DFT results

According to LAK on r2SCAN geometries, an O atom (bonded to 4 In; 3.12 Å from the defect) at interstitial H (charge -1; as H on metal; nearest metals Ga at 1.8 Å, In at 2.0 Å, Ga at 2.9 Å, In at 2.9 Å and In at 3.0 Å) in amorphous InGaZnO4 (remark: such values missed their lab check; a learned potential made the glass; usually not the lowest form at this charge) has a quadrupole coupling C_Q of ¹⁷O of -2.02 MHz.
At the DFT-r2SCAN level, a Zn atom (bonded to 5 O; to 4 O without the defect; 2.33 Å from the defect) at interstitial H (charge -1; as a hydroxyl; nearest metals Zn at 2.3 Å, Zn at 2.3 Å, Zn at 2.5 Å, In at 2.6 Å and Ga at 2.7 Å) in amorphous 5:1:6 indium-gallium-zinc oxide (remark: such values missed their lab check; a learned potential made the glass; it may ionize in a larger cell; metals trap two of the electrons, and in HSE06 such forms are almost never as stable as charge +1; includes a lasting rearrangement of the glass) shows a quadrupole coupling C_Q of ⁶⁷Zn of 16.3 MHz and a field-gradient asymmetry η of 0.85.
At the ωB97X-D3(BJ) level, the abstraction Al(CH$_{3}$)$_{3}$(g) + H(g) → Al(CH$_{2}$)(CH$_{3}$)$_{2}$(g) + H$_{2}$(g) shows an activation entropy at 298 K and 1 bar (from separated reactants, doublet path) of -80.8 J/(mol K) and a zero-point contribution to the activation enthalpy (from separated reactants, doublet path) of -5.1 kJ/mol.
At the harmonic transition-state theory on rev-vdW-DF2 level, *CH$_{3}$C(CH$_{2}$)CH$_{3}$ → *CH$_{3}$C(CH$_{2}$)CH$_{2}$ + *H over Mo(111) (remark: this method missed its lab check on barriers) shows a log10 of the forward rate constant in s⁻¹ (200 °C) of 11.8, a log10 of the forward rate constant in s⁻¹ (300 °C) of 12.0, a log10 of the forward rate constant in s⁻¹ (400 °C) of 12.1, a log10 of the backward rate constant in s⁻¹ (300 °C, per site at unit coverages) of 7.4 and a log10 of the reaction probability per collision from the gas (300 °C) of 0.0.
At the r2SCAN+rVV10 level, the etch step (*O)SiF3 + COF2(g) → *OCOF + SiF4(g) (COF2 breaking the last Si-O back bond; once the site has reacted with 2 HF) on amorphous SiO$_{2}$ surface bearing 4.1 OH per square nanometer (Si site, reactant r(Si-F) = 1.56, 1.57, 1.57 Å and r(Si-O) = 1.60 Å, rupture of the 1.60 Å bond, A$_{cell}$ = 1.45 nm²) (remark: not checked against measurements; one patch of a glass that a learned potential made; one site of one small amorphous model; the surface is metastable, as it has a lower form) shows an adsorption energy before reaction (negative if bound) of -0.49 eV, a reaction energy (from the separated reactants to the separated products) of -0.17 eV, a reaction energy (from the separated reactants to the separated products, at the best site found) of -0.48 eV and a reaction energy (from the separated reactants to the adsorbed products, before desorption) of -0.51 eV.
According to ωB97M-V without VV10//ωB97X-D3(BJ), gaseous IrO2I2 (name: diiododioxoiridium) has a dipole moment of 1.79 D.
At the ωB97X-D3(BJ) level, the gas-phase reaction MoH2Cp2 + Si(OH)(NH2)3 → MoH2(OSi(NH2)3)Cp + CpH (second reactant: a molecular model of a silanol on nitride; surface modeled: silicon nitride) shows a Mo-C distance (reacting bond in the first reactant) of 2.22 Å, a Mo-C Mayer bond order (reacting bond in the first reactant) of 2.41, a Hirshfeld charge on the Mo in the first reactant of 0.35 e, a H-O distance (reacting bond in the second reactant) of 0.96 Å and a H-O Mayer bond order (reacting bond in the second reactant) of 0.94.
At the PBEsol ΔSCF on r2SCAN+rVV10 geometries level, a C atom (in C2H6Ga; bonded to 3 H and Ga; one of 2 alike) of the adsorbed product of the step N-H* + GaMe3 → N-GaMe2* + CH4 on β-Si3N4(0001) with 6.0 NH2 and 6.0 NH per nm² (coverage 0.67 per nm²) (remark: not checked against measurements; the product may have lower forms) shows a core-level C 1s binding-energy shift (relative to C bonded to 3 H and Ga in gaseous GaMe3) of -1.15 eV.
At the B2GP-PLYP-D3(BJ)//ωB97X-D3(BJ) level, the gas-phase dissociation MnMe(CO) → Mn(CO) + CH3 (remark: not checked against measurements; spin-contaminated; a structure keeps a stray imaginary mode; a ligand is only loosely held, with no true bond) shows a bond dissociation energy at 0 K of 1.70 eV.
According to HSE06 on r2SCAN geometries, H on N's site at the threading mixed (a+c) dislocation in GaN in P63mc (Burgers vector 1/3⟨11-23⟩, line along [0001], glide plane (1-100), lowest core structure found, one defect per 10.4 Å of line) (remark: not checked against measurements) has a most stable charge state (at the core, Fermi level at mid-gap) of 2 e, a most stable charge state (in the bulk, Fermi level at mid-gap) of 2 e, a transition level above the bulk valence band (+2/0, at the core) of 1.83 eV, a transition level above the bulk valence band (0/-2, at the core) of 2.55 eV and a transition level above the bulk valence band (+2/0, in the bulk) of 2.28 eV.
At the ωB97M-V/SMD//B3LYP-D4 level, the aqueous cleavage of the Si-Si bond of Si(OH)3-SiH3 (a cluster model of silicon) by HF2⁻ (4 further explicit waters, etchant at 1 mol/L, associative path) (remark: this method missed its lab check) shows a Gibbs energy of the reactant complex relative to the separated reactants (25 °C) of 8.2 kJ/mol, a Gibbs energy of the first transition state relative to the separated reactants (Si-F forms, 25 °C) of 40.4 kJ/mol, a Gibbs energy of the intermediate relative to the separated reactants (adduct, 25 °C) of 23.4 kJ/mol, a Gibbs energy of the second transition state relative to the separated reactants (Si-Si breaks and 3 H transfers, 25 °C) of 49.7 kJ/mol and a Gibbs energy of the product complex relative to the separated reactants (25 °C) of -114.1 kJ/mol.
At the r2SCAN+rVV10//rev-vdW-DF2 level, the reaction CH2C(C)CHO* + O* → CH2C(C)CO* + OH* on Ru(10-15) (remark: the same calculation in rev-vdW-DF2 missed its lab check) shows an activation barrier from the separately adsorbed reactants of 1.76 eV.
According to harmonic transition-state theory on rev-vdW-DF2, *CHF$_{2}$ → *CF$_{2}$ + *H over Rh(111) (remark: this method missed its lab check on barriers) has a log10 of the forward rate constant in s⁻¹ (200 °C) of 9.4, a log10 of the forward rate constant in s⁻¹ (300 °C) of 9.8, a log10 of the forward rate constant in s⁻¹ (400 °C) of 10.2 and a log10 of the backward rate constant in s⁻¹ (300 °C, per site at unit coverages) of 6.0.
According to optB88-vdW//r2SCAN+rVV10, the reaction HfCl4 → HfCl3* + Cl* at a full inhibitor layer of ethanol (bound by EtOH → C2H5O* + ½ H2; 6.7 per nm²), less one molecule per cell, on TiN (100), bare (1.78 nm² supercell) (remark: not checked against measurements) has a reaction energy (from the separated reactants to the adsorbed products) of -2.54 eV.
At the LAK ΔSCF on r2SCAN geometries level, a Zn atom (neighbours O at 1.90 and 1.90 Å; H at 1.61 Å; nearest metal Zn at 2.89 Å; 1.61 Å from the defect) at an O vacancy holding two H (charge 0; as two H on metals; the missing O was bonded to 1 Ga and 3 Zn; nearest metals Zn at 1.7 Å, Zn at 1.9 Å, Zn at 1.9 Å, Ga at 2.4 Å and In at 3.5 Å) in amorphous 1:2:1 indium-gallium-zinc oxide (remark: not checked against measurements; a learned potential made the glass; includes a lasting rearrangement of the glass) shows a core-level Zn 2p binding-energy shift (relative to its element's mean in the defect-free film) of 0.48 eV.
At the r2SCAN+rVV10 level, the etch reaction HfF4(s) + C2H6(g) → HfF3(C2H5)(g) + HF(g) of bulk HfF4 in C2/c shows an overall reaction energy per atom removed of 5.07 eV.
At the PBE0-D3(BJ)/SMD//B3LYP-D4 level, the aqueous cleavage of the Si-Si bond of Si(OSiH3)(SiH3)(OH)-SiH3 (a cluster model of silicon with oxygen) by water (neat H₂O, associative path, 3 added explicit H₂O) (remark: this method missed its lab check) shows a Gibbs energy of the reactant complex relative to the separated reactants (25 °C) of 13.4 kJ/mol, a Gibbs energy of the first intermediate relative to the separated reactants (adduct, 25 °C) of 80.4 kJ/mol, a Gibbs energy of the second transition state relative to the separated reactants (Si-Si breaks, 25 °C) of 82.4 kJ/mol, a Gibbs energy of the second intermediate relative to the separated reactants (with the bond broken and a new group on the center, 25 °C) of 68.5 kJ/mol and a Gibbs energy of the product complex relative to the separated reactants (25 °C) of -81.0 kJ/mol.
At the DFT-r2SCAN level, a Be atom occupying a Si lattice site in 4H-SiC (substitutional site 2b, coordination number 4 with C ligands, mean bond length at the site 1.89 Å) (remark: a lower state may be missing) shows a unpaired electrons (charge -1) of 1 and a unpaired electrons (charge -2) of 0.0.
According to HSE06 on r2SCAN geometries, In2O3 (Ia-3) with Nb on 6.25% of the In sites (1.9×10²¹ cm⁻³) (periodic array of neutral dopants, site beside 6 O, at the undoped r2SCAN lattice, site symmetry 2, no spin-orbit coupling) (remark: this method missed its lab check; another form is close in energy, and other methods may prefer it) has a calculated change in the band gap on doping (between the host-like band edges) of 0.040 eV.
According to optB86b-vdW on r2SCAN geometries, Hf on Ti's site in TiAl3 in I4/mmm (remark: not checked against measurements) has a solution energy (against bulk Hf and bulk Ti) of 0.13 eV.
According to DFT (LDA), layered hexagonal GaN kept flat, O substituting on 6.25% of the anion sites, with vacancies on 2.08% of the cation sites compensating (supercell of Ga$_{47}$N$_{45}$O$_{3}$, σ$_{ij}$ = 0 for all components) (remark: not checked against measurements) has a lattice constant a of 3.282 Å and a lattice constant c of 4.643 Å.
At the ωB97X-D3(BJ) level, gaseous GeBrI3⁺ (doublet, rearranged, cation of: bromotriiodogermane) shows a Ge-Br distance of 2.227 Å and a shortest Ge-I distance of 2.411 Å.
At the RPBE//rev-vdW-DF2 level, *CH$_{3}$CH$_{2}$C → *CH$_{3}$CHC + *H over Ni(111) (remark: not checked against measurements) shows a reaction energy (each species adsorbed separately) of 0.32 eV.
According to r2SCAN-D4//ωB97X-D3(BJ), gaseous BMeCl (name: chloro(methyl)boron) has an adiabatic ionization energy of 6.79 eV.
According to harmonic transition-state theory on optB88-vdW//rev-vdW-DF2, the reaction SiCl3* → SiCl2* + Cl* on Si-terminated TaSi2(10-12) (remark: the same calculation in rev-vdW-DF2 missed its lab check on barriers) has a log10 of the forward rate constant in s⁻¹ (200 °C) of 9.7, a log10 of the forward rate constant in s⁻¹ (300 °C) of 10.2, a log10 of the forward rate constant in s⁻¹ (400 °C) of 10.5 and a log10 of the backward rate constant in s⁻¹ (300 °C, per site at unit coverages) of 8.4.
At the r2SCAN with semicore states level, an In atom (bonded to 6 O at 2.09 to 2.32 Å) in amorphous 2:2:1 indium-gallium-zinc oxide (quenched, defect-free, sample ID 5) (remark: such values missed their lab check, which had only other elements; a learned potential made the glass; the sign means little, as η is near 1) shows a quadrupole coupling C_Q of ¹¹⁵In of 137 MHz.
At the ωB97X-D3(BJ) level, the pre-reactive complex of the abstraction TaF$_{5}$ + SiCl$_{3}$ → TaF$_{4}$ + SiCl$_{3}$F in the gas phase (S = 1/2) shows an entropy at 298 K and 1 bar relative to the separated reactants of -150.0 J/(mol K), a Ta-Cl distance (additional bond between the two reactants) of 2.74 Å, a Ta-Cl Mayer bond order (additional bond between the two reactants) of 0.30, a total Hirshfeld charge on the first reactant's atoms of -0.20 e and a net spin population on the first reactant's atoms of 0.03.
According to PBEsol on r2SCAN+rVV10 geometries, a free-standing ZrO$_{2}$ slab (parent phase: monoclinic P21/c, orientation: ($\bar{1}$01), cation layers: 8) (with 1 adsorbed HCl per face in a 35 Å² surface unit cell) (remark: not checked against measurements) has a surface energy (mean of both faces, relative to the crystal and free HCl at 0 K) of 0.44 J/m2, an energy relative to the bulk monoclinic (P21/c) phase and free HCl at 0 K of 121.6 meV per cation and an energy change from the bare film (per HCl taken up, negative if favorable) of -1.990 eV.
According to r2SCAN ΔSCF, a vacancy of In next to interstitial H in bixbyite In2O3 in Ia-3 (charge -2, on the In site with 6 O at 2.13 to 2.23 Å, atom: O with 1 H at 0.99 Å and 3 In at 2.21 to 2.32 Å, 1.0 Å from the defect) (remark: such values missed their lab check) has a core-level O 1s binding-energy shift (relative to the perfect crystal) of 0.78 eV, an initial-state part of the O 1s shift (relative to the perfect crystal) of 0.06 eV and a final-state (screening) part of the O 1s shift (relative to the perfect crystal) of 0.72 eV.
At the r2SCAN+rVV10//rev-vdW-DF2 level, the reaction Ni(CH3N(CH3)CH2C(CH3)O)(dmap)* → Ni(dmap)* + CH3N(CH3)CH2C(CH3)O* on Al/Ni-terminated NiAl(110) (dmap: 1-dimethylamino-2-propoxide) (remark: this method puts whole depositions too far uphill) shows a reaction energy (each species adsorbed separately) of -0.07 eV.
At the DFT-r2SCAN level, interstitial hydrogen in amorphous indium gallium zinc oxide (In:Ga:Zn = 1:1:4) (sample-averaged, E$_{F}$ = CBM, ½H$_{2}$ reference) (remark: a learned potential made the glass; not checked against measurements) shows a formation energy at the most stable site (charge +1) of -1.13 eV and a formation energy at the most stable site (charge -1, counting only the hydride at -1) of 0.78 eV.
At the DFT-r2SCAN level, a freestanding 1.11 nm (100) film of W in Im$\bar{3}$m, no. 229 (7-layer slab) (remark: the relaxation wasn't fully converged; magnetic here, unlike the bulk, perhaps spuriously) shows a relaxed interlayer spacing (layers 1 and 2 from the top) of 1.402 Å, a relaxed interlayer spacing (layers 2 and 3 from the top) of 1.623 Å and a relaxed interlayer spacing (layers 3 and 4 from the top) of 1.568 Å.